compound	symmetry	system	theory	remark	result
sinoite (Si₂N₂O)	-	V_N–Al_Si complex	PBE0	Al_Si–v_N can rearrange into a lower defect	(-/0) acceptor level above the valence band 4.57 eV; (2-/-) double acceptor level above the valence band 5.14 eV
AgBS₂	R3c	(11-20) facet, terminated by Ag over AgS, from the bulk band edges	DFT-r2SCAN	-	IP 5.28 eV
LaSeF	P6₃/mmc	point defect Fᵢ	DFT-HSE06	-	(-/+) transition level above the valence band 0.88 eV; (-/+) transition level below the conduction band 1.75 eV
PbFCl-type BaClF	-	(100) facet, terminated by a half layer of BaClF over BaClF, from the bulk band edges	DFT-r2SCAN	-	electron affinity 0.68 eV
4H-SiC	P63mc	Ti on Si's site next to a vacancy of Si	DFT-r2SCAN	Ti_Si–v_Si(+1) can rearrange into a lower defect; Ti_Si–v_Si(0) can rearrange into a lower defect; Ti_Si–v_Si can rearrange into a lower defect	(0/+) donor level above the valence band -0.18 eV
Ca2Ir3O8	R-3m	(10-11) surface, ending in O over O and 2 Ir	DFT-r2SCAN	-	work function Φ 5.29 eV
magnesium mercury sulfide (MgHg₂S₃)	Cmc2₁	point defect Hgᵢ	DFT-HSE06	further charges may be stable	(+/2+) double donor level above the valence band 1.70 eV; (+/2+) double donor level below the conduction band 0.05 eV; (0/+) donor level above the valence band 1.74 eV; (0/+) donor level below the conduction band 0.01 eV
zircon-type ZrSiO₄	-	V_O–La_Zr complex	DFT-HSE06	shallow levels aren't counted	highest thermodynamically stable charge state 2 e; lowest charge at which the defect is stable -2 e
YZnPO	R-3m	point defect Ho_Y	r2SCAN with HSE06 band edges	4f levels left out	(-/0) acceptor level above the valence band 1.99 eV; (-/0) acceptor level below the conduction band 0.06 eV
yttrium manganese zinc carbide (Y₂MnZnC)	P4/mmm	(110) facet, terminated by MnZnC over 2 Y and, on the other side, terminated by 2 Y over MnZnC	DFT-r2SCAN	-	average surface energy 1.68 J m⁻²; average tensile surface stress (τ_11 + τ_22)/2 0.5 N/m
potassium lithium yttrium fluoride (KLiYF₅)	P2₁/c	point defect Fᵢ	r2SCAN with HSE06 band edges	-	zero-phonon transition energy for electron capture by the q = 0 defect 7.26 eV; relaxation energy for electron capture in charge state 0 2.55 eV; mean phonon energy ħω for electron capture at q = 0 56 meV; lower bound to the Huang-Rhys S factor for electron capture at a centre in charge state 0 45.3; classical activation energy for non-radiative electron capture by a centre of charge 0 2.17 eV; E_em (radiative e⁻ capture, initial charge 0) 4.71 eV
La3CrWO6S3	P63/m	(10-10) surface, ending in half a plane of Cr over S, from the bulk band edges	DFT-HSE06	-	electron affinity 2.81 eV
C₄H₆DyFO₆	C2/m	(11-1) facet, terminated by a half layer of H₄O₂ over H, from the bulk band edges	DFT-HSE06	4f levels left out	IP 7.99 eV
beta-Si3N4	P63/m	C on Si's site next to Mg on Si's site	PBE0	some electrons of C_Si–Mg_Si(-4) may be the host's own; C_Si–Mg_Si(-4) may not be converged	E_b for (C_Si–Mg_Si)′′′′ from C_Si′′ + Mg_Si′′ (positive = bound) -1.02 eV
rutile GeO₂	P4₂/mnm	Sb_Ge–As_Ge complex	DFT-HSE06	-	total magnetization for charge state q = +2 0 μB; total magnetization for charge state q = 0 0 μB
tin molybdenum oxide (SnMoO₄)	I4₁md	(110) facet, terminated by a half layer of O over a half layer of O and SnMo	DFT-r2SCAN	-	directionally averaged tensile surface stress -0.3 N/m
strontium aluminum oxide (SrAl₄O₇)	C2/c	(001) facet, terminated by O over O and O, from the bulk band edges	DFT-r2SCAN	-	electron affinity 1.88 eV
Ni₃Sb₄O₆F₆	I-43m	Ni and Sb on each other's sites, charge: 0	r2SCAN+U	-	formation energy of a close antisite pair 2.94 eV
Ba₂AgAu₃Zn₄ intermetallic	P-4m2	(100) facet, terminated by BaAu₂Zn₂ over BaAgAuZn₂	DFT-r2SCAN	-	work function Φ 3.28 eV
Ta₀.₇₅Cr₀.₂₅B₂	P6/mmm	random alloy	DFT-r2SCAN	-	formation energy from the elements -0.61 eV per atom
ilmenite-type TiSnO₃	R-3	point defect V_Ti	DFT-HSE06	further charges may be stable	(4-/3-) transition level above the valence band 0.23 eV; (4-/3-) transition level below the conduction band 1.66 eV
InGaZnO4	P2/m	vacancy of Ga next to a vacancy of O, an ordered alloy	DFT-HSE06	the host may rearrange around v_Ga–v_O(+2); a lower state of v_Ga–v_O(+2) may be missing	(0/2+) transition level above the valence band 1.03 eV; (0/2+) transition level below the conduction band 1.95 eV
niobium nickel telluride (NbNiTe₅)	Cmcm	(041) facet, terminated by a half layer of Te over Te (out of NiTe₂), Nb, Te, a half layer of Te and Ni	r2SCAN+rVV10	-	work function Φ 4.99 eV
Mg₀.₇₅Co₀.₂₅F₂	P4₂/mnm	random alloy	r2SCAN+U	-	formation energy from the elements -3.48 eV per atom